First-principles data

ωB97M-V//ωB97X-D3(BJ) predicts that the abstraction ZnCl2(g) + CH3(g) → ZnCl(g) + CH3Cl(g) has a ΔrH(298 K) of 73.1 kJ/mol, a ΔrG(100 °C, 1 bar) of 69.7 kJ/mol, a ΔrG(200 °C, 1 bar) of 69.0 kJ/mol, a ΔrG(300 °C, 1 bar) of 68.6 kJ/mol and a ΔrG(400 °C, 1 bar) of 68.3 kJ/mol.